Computed values

Q: What does r²SCAN give for MnCo8 [I4/mmm]?
A: The volume is 11.1 Å³ per atom.

Task: estimate the PBEsol+DMFT result for Ag substituting for Pt in FeCo2PtNi4 [P4/mmm] (1 in 4).
Answer: largest lasting moment of a d shell in the paramagnet 2.507 μB and largest instantaneous moment of a d shell 2.749 μB

Task: estimate the r²SCAN result for Bi3Sb2Te2 [C2/m].
Answer: lattice constant a 15.77 Å, lattice constant b 4.478 Å, lattice constant c 7.539 Å, density 7.485 g/cm³, mean distance to the nearest neighbour 3.004 Å and β of the conventional cell 110.2 °

Q: What does rev-vdW-DF2 give for tin substituting for selenium (SnSe) (site 1 of 2) in epsilon-GaSe (on 1 of 16 sublattice sites) (remark: doubtful: it includes the strain energy of another functional's geometry)?
A: The substitution energy is 2.54 eV.